crystal & space group & case & functional & remark & result \\
\hline
SiH3CH2CHCH2* → CH2CHCH2* + SiH3* on the Ni/Si-terminated NiSi(010) surface (b < a < c) & - & - & optB88-vdW//rev-vdW-DF2 & the same calculation in rev-vdW-DF2 missed its lab check; a much lower path may exist & E_a from the adsorbed reactant 1.49 eV; E_TS relative to the gas-phase reactant -1.01 eV \\
Ni at the Σ3 (111)[1-10] symmetric tilt grain boundary in fcc Rh & - & one solute atom per 0.75 nm² & GGA-PBEsol & the same calculation in r2SCAN missed its lab check & solute binding energy at the most stable site relative to a substitutional site in bulk Rh, negative if bound -0.03 eV \\
W atom adsorbed on the Si/W-terminated C11b-WSi2(110) surface & - & unreconstructed & r²SCAN + transition-state theory with r²SCAN vibrations & this method missed its lab check on pure metals' adatoms; its lowest form is W on Si's site plus Si adatom; uses lower magnetic states in which it wasn't relaxed; this ideal face wouldn't be stable in equilibrium; may not be converged with the cell's size & log10 of the surface mass-transport diffusivity δD (cm³/s) at 100 °C along [-110], stoichiometric crystal -66.3; log10 of the surface mass-transport diffusivity δD (cm³/s) at 300 °C along [-110], stoichiometric crystal -46.5; log10 of the surface mass-transport diffusivity δD (cm³/s) at 400 °C along [-110], stoichiometric crystal -41.0 \\
the aqueous cleavage of the B-O bond of BF2-OSi(OH)3 (a cluster model of borosilicate glass) by acid hydrolysis with H3O⁺ & - & 3 further explicit waters, etchant at 1 mol/L, associative path & r²SCAN-D4/SMD//B3LYP-D4 & this method missed its lab check & ΔG(separated reactants → product complex) at 25 °C 2.1 kJ/mol \\
the reaction cyclo[C(CCH2)CCHCHCH]* → cyclo[CCCHCHCH]* + CH2C* on Co/Si-terminated CoSi2(110) & - & - & optB88-vdW//rev-vdW-DF2 & not checked against measurements; the surface itself rearranges & energy change of the surface reaction, each species adsorbed on its own 0.24 eV \\
reaction Ru(CH2CHCH2)2(cod)* + O* → Ru(cyclo[CCH2CH2CHCHCH2CH2CH])(CH2CHCH2)2* + OH* on Ru(0001) precovered with 7.5 O per nm² & - & 1.59 nm² cell, cod: 1,5-cyclooctadiene & harmonic transition-state theory on rev-vdW-DF2 & this method missed its lab check on clean surfaces' barriers; the barrier may be too high, as the path starts above the reactants' lowest state; may be too fast, as any rise to the separated fragments isn't counted & log10 of the forward rate coefficient in s⁻¹ per surface site at 200 °C, for unit coverages of the reactants -6.2; log10 of the forward rate coefficient in s⁻¹ per surface site at 300 °C, for unit coverages of the reactants -3.0; log10 of the forward rate coefficient in s⁻¹ per surface site at 400 °C, for unit coverages of the reactants -0.7 \\
α-cristobalite SiO2(101) slab bearing 4.9 single silanols (≡Si-OH) per square nanometer of surface & - & band of the O-H stretch of hydrogen-bonded OH bonded to Si (the lower in wavenumber of 2 such; one mode per cell) at the reacting site before the step In-O-H* + HfCl4 → In-O-HfCl3* + HCl (earlier: InMe3 binds at O-H and loses Me as CH4, then H2O replaces the grafted group's Me with OH, releasing CH4 (twice)), lateral cell size 1.6 nm² & r²SCAN+rVV10 & - & mean bond length ⟨r⟩ of the stretching bonds 0.984 Å; Cartesian interatomic force constant along the bond 39.2 eV/Å²; hydrogen-bonded H···O separation 1.77 Å \\
Co65Mo35 in amorphous form & - & melt-quenched, collinear ferromagnetic initialisation & LDA on PBEsol geometries & a learned potential made the glass & DOS at E_F 1.3 states/(eV atom) \\
bare β-Ga2O3(010) & - & surface O atom (bonded to Ga, and to Si of the adsorbate; 1.1 Å above the adsorbate-free surface's top heavy atom) beside reacted SiCl4 (split into Cl2Si (on O) and 2 × Cl (on Ga)), coverage 0.73 per nm² & r²SCAN ΔSCF on r²SCAN+rVV10 geometries & its lab check passed, but had no case like this; the surface is metastable, as it has a lower form; other products may be lower & O 1s binding energy (referenced to the vacuum level of the adsorbate-free surface, calibrated to one measured line) 537.11 eV; ΔBE(O 1s) vs. the substrate peak 0.76 eV; initial-state O 1s chemical shift referenced to the substrate signal 0.16 eV; O 1s XPS shift due to final-state effects, measured from the substrate's own peak 0.60 eV \\
Ti2AlN & P63/mmc & Nb diffusing by the vacancy mechanism, on the Al sublattice, in a pair with one Al vacancy & RPBE on r²SCAN geometries & the same calculation in r2SCAN missed its lab check; diffusion in real samples may be far faster & activation energy of diffusion with equilibrium vacancies, referenced to bulk Al 3.78 eV \\
Mg at the Σ13(431)[-111] symmetric tilt GB in bcc Mo & - & replacing Mo, 0.99 solute atoms per nm² & r²SCAN + Landauer transport & this method missed its lab check on pure metals' clean boundaries; may not be converged & solute contribution to the specific grain boundary resistance 0.022 fΩ m²; area-normalized resistance 0.833 fΩ m²; mean electron reflectance 49.7 %; ballistic Landauer conductance per unit area 0.5966 ×10¹⁵ S/m² \\
hydrogenated amorphous silicon carbide (SiC:H) with 42% H (modelled as Si40C44H60) & - & reaction Si-H + H2S → Si-SH + H2 of one molecule with one Si-H bond, at one 1.48 Å bond picked as typical, with the attacked Si bonded to 1 H, 1 C and 2 Si, and the leaving H to 1 Si & r²SCAN on r²SCAN+rVV10 geometries & the same calculation in r2SCAN+rVV10 missed its lab check on reaction energies; the glass is a bond-switching model & overall reaction energy from the separated molecule and glass to the reacted glass and gaseous by-product (negative if exothermic) 0.64 eV \\